BaAu5 [P6/mmm] (+3% uniaxial strain along [1-100]) was studied in rSCAN, where its calculated VBM–CBM gap equals 0.00 eV. In the lab, unstrained BaAu5 (P6/mmm) shows a band gap of 0 eV (a metal, no gap).

β-NiH was studied in DFT-PBE, where its Fermi-surface average of vF equals 4.077 10⁵ m/s.

Within SevenNet-0 (machine-learned potential), Ag2ZnSnTe4 [Ama2, No. 40] is found to have an E_form of -0.22 eV/atom.

Within DFT (LDA), Al3B5As8 [Cm, No. 8] (under biaxial strain of +2% in the (010) plane, other dimensions fixed) is found to have a DOS within ~0.4 eV of EF of 0.145 states/eV per atom, a strain energy per atom of 9.324 meV per atom and a ⟨σ∥⟩ (tension positive) of 4.161 GPa.

Within PET-OMat-S+D3(BJ) (machine-learned potential), Ga2SeS [P-6m2, No. 187] (P-6m2 site ordering, fraction of unlike pairs = 0%) is found to have an E_form of -0.63 eV/atom.

CaHg2Sb2 [I4/mmm, No. 139] (under 8 GPa) was studied in DFT-PBEsol (remark: doubtful), where its lattice constant a equals 4.085 Å, its unit-cell parameter c equals 14.46 Å, its theoretical density equals 9.423 g/cm3, its avg. NN distance rNN equals 2.941 Å, its shortest Ca–neighbor distance in the first coordination shell equals 3.221 Å and its maximum distance from Ca to its first-shell neighbors equals 3.221 Å.

Within DFT (LDA), Sn4Hf3GeN8 [Pm, No. 6] (+0.5% biaxial strain parallel to (100)) is found to have an effective mass of electrons of 0.47 mₑ.

HfZrVRe3 [P63mc] (+3% biaxial strain in the (0001) plane, other dimensions held) was studied in DFT-PBEsol, where its calculated VBM–CBM gap equals 0.00 eV.

Within DFT-PBEsol, CdHgS2 [P3m1, No. 156] (uniaxial [11-20] strain of -2%) is found to have a strain energy per atom of 1.600 meV per atom and a stress along the uniaxial loading direction (positive for tension) of -0.944 GPa.

W4S3Se5 [P3m1, No. 156] (-2% biaxial strain parallel to (0001)) was studied in PET-OMat-S+D3(BJ) (machine-learned potential), where its strain energy per atom equals 11.86 meV per atom and its ⟨σ∥⟩ (tension positive) equals -5.138 GPa.

Ca4ZnO5 [I4/mmm] (+3% uniaxial strain along [001]) was studied in DFT-PBE, where its mean lateral strain ε_lat equals -0.700 %.

NbZrCN [P4/mmm, No. 123] (under 16 GPa) was studied in DFT-r2SCAN, where its total density of states (TDOS) at EF equals 0.318 states/eV per atom and its Fermi-surface average of vF equals 8.583 10⁵ m/s.

SrPbZrTiO6 [Pmm2, No. 25] was studied in DFT-PBEsol (remark: without LO-TO splitting), where its highest optical phonon frequency at Γ equals 786 cm⁻¹.

LaIr3Si2 [P6/mmm, No. 191] (-3% biaxial strain parallel to (0001)) was studied in rVV10 (remark: doubtful), where its DOS within ~0.2 eV of EF equals 0.367 states/eV per atom.

Mo4S3Te5 [Cm, No. 8] (uniaxial [100] strain of -2.25%) was studied in r2SCAN+rVV10, where its maximum distance from Mo to its first-shell neighbors equals 2.735 Å and its mean lateral strain ε_lat equals 0.191 %.

MoAs [P6_3/mmc, No. 194] was studied in DFT (LDA) (remark: doubtful: it includes the strain energy of another functional's geometry), where its E_form equals -0.28 eV/atom.

Within r2SCAN+D4, MgZn6O7 [Imm2] (+1% biaxial strain in the (001) plane) is found to have an effective mass of electrons of 0.21 mₑ.

Within DFT-PBE, TaNbN2 [Pm] (+2% biaxial strain in the (001) plane) is found to have a lattice constant a of 6.031 Å, a b lattice parameter of 2.949 Å, a unit-cell parameter c of 7.747 Å, a theoretical density of 11.13 g/cm3, an avg. NN distance rNN of 2.243 Å and a shortest Ta–neighbor distance in the first coordination shell of 2.225 Å.

CuBS2 [R3m, No. 160] was studied in DFT-PBE, where its volume per atom equals 14.9 Å3/atom.

Zn3Pb5O8 [P4mm, No. 99] was studied in MACE-MPA-0+D3(BJ) (machine-learned potential), where its E_form equals -1.22 eV/atom.

Within MACE-MPA-0 (machine-learned potential), RuCoAl2 [P4/mmm, No. 123] is found to have a volume per atom of 12.7 Å3/atom.

HfTi3N4 [Cmmm] (+1.5% shear strain between [100] and [010]) was studied in DFT-PBE, where its DOS within ~0.2 eV of EF equals 0.416 states/eV per atom.

Ag2YTe2F [Cmmm] was studied in BLYP, where its calculated VBM–CBM gap equals 0.00 eV.

cubic SrTiO3 [Pm-3m] (+2.4% biaxial strain in the (001) plane, other dimensions held) was studied in DFT-PBE, where its lowest zone-center optical phonon frequency (negative if imaginary) equals -240.4 cm⁻¹ and its mean electronic dielectric constant ε∞ equals 6.451. Experiment gives unstrained SrTiO3 (perovskite, Pm-3m) an electronic permittivity of 5.2.